Calculated properties

With DD-r2SCAN, we obtain for a N–N defect pair (N_O–N_O) in monoclinic InGaZnO₄ (P2/m, no. 10) (with its cations ordered, in its lowest form at each charge) (remark: the supercell may bias an open shell's anisotropy; not checked against measurements) a P_min (q = -1, EF at VBM), lowest principal value of the elastic dipole tensor Pij (P > 0 for expansion) of 3.2 eV, a middle of the three eigenvalues of the elastic dipole P, charge state q = -1, Fermi level pinned at the VBM, P > 0 for expansion of 4.6 eV and a most positive principal value of the elastic dipole tensor for charge state -1, Fermi level pinned at the VBM (positive for an expansive defect) of 6.5 eV. With HSE06 hybrid DFT, we obtain for substitutional Re on the Si site (Re_Si) in low quartz (SiO₂) (in its lowest form at each charge) (remark: the supercell may bias an open shell's anisotropy; not checked against measurements) a P_min (q = +2, EF at VBM), lowest principal value of the elastic dipole tensor Pij (P > 0 for expansion) of -2.4 eV, a middle of the three eigenvalues of the elastic dipole P, charge state q = +2, Fermi level pinned at the VBM, P > 0 for expansion of -0.8 eV and a most positive principal value of the elastic dipole tensor for charge state +2, Fermi level pinned at the VBM (positive for an expansive defect) of 4.1 eV. With DD-r2SCAN, we obtain for substitutional Ga on the Si site (Ga_Si) in 4H-SiC (in its lowest form at each charge) (remark: not checked against measurements) a P_min (q = 0), lowest principal value of the elastic dipole tensor Pij (P > 0 for expansion) of 1.2 eV, an intermediate principal elastic dipole component, charge 0 (sign convention: positive = expansive) of 8.7 eV and a highest principal component of the elastic dipole tensor, P_max (charge state 0, positive for expansion of the host) of 8.9 eV. With HSE06 hybrid DFT, we obtain for Mg on Si's site in beta-Si3N4 (P63/m) (in its lowest form at each charge) (remark: the supercell may bias an open shell's anisotropy; not checked against measurements) a P_min (q = 0), lowest principal value of the elastic dipole tensor Pij (P > 0 for expansion) of 10.7 eV, an intermediate principal elastic dipole component, charge 0 (sign convention: positive = expansive) of 16.2 eV and a highest principal component of the elastic dipole tensor, P_max (charge state 0, positive for expansion of the host) of 22.9 eV. Calculations on a H–vacancy defect pair (Hᵢ–Vac_N) in wurtzite AlN (P6₃mc, no. 186) (in its lowest form at each charge) with r2SCAN meta-GGA (remark: not checked against measurements) yield a P_min (q = 0), lowest principal value of the elastic dipole tensor Pij (P > 0 for expansion) of 1.0 eV, an intermediate principal elastic dipole component, charge 0 (sign convention: positive = expansive) of 2.4 eV and a highest principal component of the elastic dipole tensor, P_max (charge state 0, positive for expansion of the host) of 3.1 eV. With DFT (PBEsol), we obtain for the Ag interstitial (Agᵢ) in baddeleyite-type HfO₂ (in the lowest form on its migration path) (remark: a rival form or path lies close; not checked against measurements) a P_min (q = +1, EF at VBM), lowest principal value of the elastic dipole tensor Pij (P > 0 for expansion) of 7.5 eV, a middle of the three eigenvalues of the elastic dipole P, charge state q = +1, Fermi level pinned at the VBM, P > 0 for expansion of 13.9 eV and a most positive principal value of the elastic dipole tensor for charge state +1, Fermi level pinned at the VBM (positive for an expansive defect) of 17.8 eV. With RPBE, we obtain for substitutional Mn on the Ni site (Mn_Ni) in B31 NiSi (remark: not checked against measurements) a minimum principal component of the elastic dipole tensor (positive = expansive) of -1.5 eV, a second-largest principal component of the elastic dipole tensor (positive if the defect expands the lattice) of 0.2 eV and a P1 (elastic dipole principal values ordered P1 ≥ P2 ≥ P3, positive for dilatation of the crystal) of 3.2 eV. With HSE06 hybrid DFT, we obtain for interstitial Be in bixbyite In2O3 (Ia-3) (in the lowest form on its migration path) (remark: a rival form or path lies close; not checked against measurements) a P_min (q = +2, EF at VBM), lowest principal value of the elastic dipole tensor Pij (P > 0 for expansion) of 10.7 eV, a middle of the three eigenvalues of the elastic dipole P, charge state q = +2, Fermi level pinned at the VBM, P > 0 for expansion of 11.0 eV and a most positive principal value of the elastic dipole tensor for charge state +2, Fermi level pinned at the VBM (positive for an expansive defect) of 14.9 eV. With r2SCAN meta-GGA, we obtain for a F–F defect pair (F_N–F_N) in wurtzite GaN (in its lowest form at each charge) (remark: not checked against measurements) a P_min (q = 0), lowest principal value of the elastic dipole tensor Pij (P > 0 for expansion) of 1.4 eV, an intermediate principal elastic dipole component, charge 0 (sign convention: positive = expansive) of 12.4 eV and a highest principal component of the elastic dipole tensor, P_max (charge state 0, positive for expansion of the host) of 19.5 eV. With DFT (PBEsol), we obtain for Zr on Ni's site in NiSi2 (Fm-3m) (remark: not checked against measurements) a minimum principal component of the elastic dipole tensor (positive = expansive) of 13.4 eV, a second-largest principal component of the elastic dipole tensor (positive if the defect expands the lattice) of 22.1 eV and a P1 (elastic dipole principal values ordered P1 ≥ P2 ≥ P3, positive for dilatation of the crystal) of 22.1 eV. With HSE06 hybrid DFT, we obtain for the Ru interstitial (Ruᵢ) in c-BN (in the lowest form on its migration path) (remark: a rival form or path lies close; not checked against measurements) a P_min (q = +1, EF at VBM), lowest principal value of the elastic dipole tensor Pij (P > 0 for expansion) of 32.7 eV, a middle of the three eigenvalues of the elastic dipole P, charge state q = +1, Fermi level pinned at the VBM, P > 0 for expansion of 59.6 eV and a most positive principal value of the elastic dipole tensor for charge state +1, Fermi level pinned at the VBM (positive for an expansive defect) of 82.3 eV. Calculations on substitutional Mg on the Hf site (Mg_Hf) in monoclinic ordered Hf₀.₅Zr₀.₅O₂ (Pc, no. 7) (an ordered alloy, in its lowest form at each charge) with DD-r2SCAN (remark: the supercell may bias an open shell's anisotropy; not checked against measurements) yield a P_min (q = -1, EF at VBM), lowest principal value of the elastic dipole tensor Pij (P > 0 for expansion) of -2.0 eV, a middle of the three eigenvalues of the elastic dipole P, charge state q = -1, Fermi level pinned at the VBM, P > 0 for expansion of 2.6 eV and a most positive principal value of the elastic dipole tensor for charge state -1, Fermi level pinned at the VBM (positive for an expansive defect) of 5.1 eV. Calculations on Al on La's site in hexagonal La2O3 (P-3m1) (in its lowest form at each charge) with DD-r2SCAN (remark: not checked against measurements) yield a P_min (q = 0), lowest principal value of the elastic dipole tensor Pij (P > 0 for expansion) of -11.1 eV, an intermediate principal elastic dipole component, charge 0 (sign convention: positive = expansive) of -11.1 eV and a highest principal component of the elastic dipole tensor, P_max (charge state 0, positive for expansion of the host) of 1.3 eV. With r2SCAN meta-GGA, we obtain for a vacancy–In defect pair (Vac_Ti–In_Ti) in rock-salt TiN (in the lowest form on its migration path) (remark: a rival form or path lies close; not checked against measurements) a minimum principal component of the elastic dipole tensor (positive = expansive) of 5.8 eV, a second-largest principal component of the elastic dipole tensor (positive if the defect expands the lattice) of 5.8 eV and a P1 (elastic dipole principal values ordered P1 ≥ P2 ≥ P3, positive for dilatation of the crystal) of 8.8 eV. With DD-r2SCAN, we obtain for substitutional Ni on the Si site (Ni_Si) in sinoite (Si₂N₂O) (in its lowest form at each charge) (remark: the spin is unsure; the supercell may bias an open shell's anisotropy; not checked against measurements) a P_min (q = 0), lowest principal value of the elastic dipole tensor Pij (P > 0 for expansion) of 4.1 eV, an intermediate principal elastic dipole component, charge 0 (sign convention: positive = expansive) of 7.2 eV and a highest principal component of the elastic dipole tensor, P_max (charge state 0, positive for expansion of the host) of 9.3 eV. With DFT (PBEsol), we obtain for Ge on Ti's site in C54 TiSi2 (Fddd) (remark: not checked against measurements) a minimum principal component of the elastic dipole tensor (positive = expansive) of 0.1 eV, a second-largest principal component of the elastic dipole tensor (positive if the defect expands the lattice) of 3.2 eV and a P1 (elastic dipole principal values ordered P1 ≥ P2 ≥ P3, positive for dilatation of the crystal) of 13.4 eV. Calculations on interstitial La in monoclinic ZrO2 (P21/c) (in the lowest form on its migration path) with r2SCAN meta-GGA (remark: a rival form or path lies close; not checked against measurements) yield a P_min (q = +3, EF at VBM), lowest principal value of the elastic dipole tensor Pij (P > 0 for expansion) of 30.2 eV, a middle of the three eigenvalues of the elastic dipole P, charge state q = +3, Fermi level pinned at the VBM, P > 0 for expansion of 36.3 eV and a most positive principal value of the elastic dipole tensor for charge state +3, Fermi level pinned at the VBM (positive for an expansive defect) of 48.1 eV. Calculations on interstitial F next to interstitial H in CaF2 (Fm-3m) (in its lowest form at each charge) with DD-r2SCAN (remark: not checked against measurements) yield a P_min (q = 0), lowest principal value of the elastic dipole tensor Pij (P > 0 for expansion) of 3.1 eV, an intermediate principal elastic dipole component, charge 0 (sign convention: positive = expansive) of 6.4 eV and a highest principal component of the elastic dipole tensor, P_max (charge state 0, positive for expansion of the host) of 6.4 eV. Calculations on antisite P on the Ga sublattice (P_Ga) in cubic GaP (in its lowest form at each charge) with HSE06 hybrid DFT (remark: not checked against measurements) yield a P_min (q = +1, EF at VBM), lowest principal value of the elastic dipole tensor Pij (P > 0 for expansion) of -2.9 eV, a middle of the three eigenvalues of the elastic dipole P, charge state q = +1, Fermi level pinned at the VBM, P > 0 for expansion of -2.9 eV and a most positive principal value of the elastic dipole tensor for charge state +1, Fermi level pinned at the VBM (positive for an expansive defect) of 6.1 eV. Calculations on substitutional N on the O site (N_O) in anatase (TiO₂) (in its lowest form at each charge) with DD-r2SCAN (remark: not checked against measurements) yield a P_min (q = -1, EF at VBM), lowest principal value of the elastic dipole tensor Pij (P > 0 for expansion) of 0.7 eV, a middle of the three eigenvalues of the elastic dipole P, charge state q = -1, Fermi level pinned at the VBM, P > 0 for expansion of 2.8 eV and a most positive principal value of the elastic dipole tensor for charge state -1, Fermi level pinned at the VBM (positive for an expansive defect) of 6.5 eV. With HSE06 hybrid DFT, we obtain for a F–C defect pair (F_O–C_Al) in alpha-Al₂O₃ (in its lowest form at each charge) (remark: not checked against measurements) a P_min (q = 0), lowest principal value of the elastic dipole tensor Pij (P > 0 for expansion) of -1.6 eV, an intermediate principal elastic dipole component, charge 0 (sign convention: positive = expansive) of -0.8 eV and a highest principal component of the elastic dipole tensor, P_max (charge state 0, positive for expansion of the host) of 6.8 eV. Calculations on interstitial Ta in diamond cubic Si (Fd-3m) (in its lowest form at each charge) with HSE06 hybrid DFT yield a P_min (q = 0), lowest principal value of the elastic dipole tensor Pij (P > 0 for expansion) of 3.4 eV, an intermediate principal elastic dipole component, charge 0 (sign convention: positive = expansive) of 3.4 eV and a highest principal component of the elastic dipole tensor, P_max (charge state 0, positive for expansion of the host) of 4.9 eV. With DFT (PBEsol), we obtain for the H interstitial (Hᵢ) in zircon (ZrSiO₄) (in the lowest form on its migration path) (remark: not checked against measurements) a P_min (q = +1, EF at VBM), lowest principal value of the elastic dipole tensor Pij (P > 0 for expansion) of -1.0 eV, a middle of the three eigenvalues of the elastic dipole P, charge state q = +1, Fermi level pinned at the VBM, P > 0 for expansion of 2.2 eV and a most positive principal value of the elastic dipole tensor for charge state +1, Fermi level pinned at the VBM (positive for an expansive defect) of 4.8 eV. With r2SCAN meta-GGA, we obtain for Mn on the Y site in C-type Y₂O₃ (charge-state-specific ground-state geometry) (remark: the supercell may bias an open shell's anisotropy; not checked against measurements) a P_min (q = -1, EF at VBM), lowest principal value of the elastic dipole tensor Pij (P > 0 for expansion) of -4.2 eV, a middle of the three eigenvalues of the elastic dipole P, charge state q = -1, Fermi level pinned at the VBM, P > 0 for expansion of -4.2 eV and a most positive principal value of the elastic dipole tensor for charge state -1, Fermi level pinned at the VBM (positive for an expansive defect) of -0.9 eV.